rev-vdW-DF2 gives the reaction Si2Cl6* → 2 SiCl3* on Si-terminated IrSi(011) (axes b < a < c) precovered with 5.1 F per nm² (surface cell area 1.57 nm²) (remark: this method missed its lab check on clean surfaces' barriers; only an estimate, as no saddle converged; the clean surface's value is doubtful) a difference in gas-referenced transition-state energy between the covered and clean surfaces (covered − clean) of 1.72 eV.
optB88-vdW//rev-vdW-DF2 predicts that Si3H8* dissociation to SiH3SiH2SiH2* and H* on C6H6-precovered (1.7 nm⁻²), Si-terminated C54-TiSi2(111) (surface cell area 1.82 nm²) (remark: the same calculation in rev-vdW-DF2 missed its lab check on clean surfaces' barriers; the saddle is mainly another motion than the bond's breaking; the clean surface's cell may differ in width) has a difference in gas-referenced transition-state energy between the covered and clean surfaces (covered − clean) of -0.47 eV.